Simulation summary

| formula | system | method | remark | electric quadrupole coupling constant C_Q of the ²H nucleus [MHz] | quadrupolar asymmetry |
|---|---|---|---|---|---|
| amorphous In-Ga-O with In:Ga = 1:5 | H atom (neighbours Ga at 1.55 Å (which has 3 O); nearest O at 2.49 and 2.55 Å) at an O vacancy holding one H (charge +1; as H on metal; the missing O was bonded to 1 In and 2 Ga; nearest metals Ga at 1.7 Å, In at 2.2 Å, Ga at 2.8 Å, Ga at 3.0 Å and Ga at 3.3 Å) | r2SCAN | such values missed their lab check, which had only other elements; a learned potential made the glass; includes a lasting rearrangement of the glass | 0.076 | 0.07 |
| a-InGaZnO (In:Ga:Zn = 3:1:1) | H atom (of a hydroxyl; nearest O at 0.975 and 1.89 Å; its O has Zn at 1.97 Å (which has 4 O), In at 2.17 Å (6 O), In at 2.60 Å (6 O)) at interstitial H (charge -1; as a hydroxyl; nearest metals Zn at 2.4 Å, In at 2.6 Å, Ga at 2.6 Å, In at 2.7 Å and In at 2.9 Å) | LAK on r2SCAN geometries | such values missed their lab check, which had only other elements; a learned potential made the glass; metals trap two of the electrons, and in HSE06 such forms are almost never as stable as charge +1; includes a lasting rearrangement of the glass | 0.260 | 0.04 |
| amorphous Ga-Zn oxide (Ga:Zn = 1:5) | H atom (of a hydroxyl; nearest O at 0.970 and 2.11 Å; its O has Zn at 2.06 Å (which has 5 O), Zn at 2.07 Å (4 O), Zn at 2.10 Å (3 O)) at interstitial H (charge -1; as a hydroxyl; nearest metals Zn at 2.3 Å, Zn at 2.3 Å, Zn at 2.4 Å, Zn at 2.4 Å and Zn at 2.5 Å) | HSE06 on r2SCAN geometries | such values missed their lab check, which had only other elements; a learned potential made the glass; it may ionize in a larger cell; metals trap two of the electrons, and in HSE06 such forms are almost never as stable as charge +1; includes a lasting rearrangement of the glass | 0.275 | 0.01 |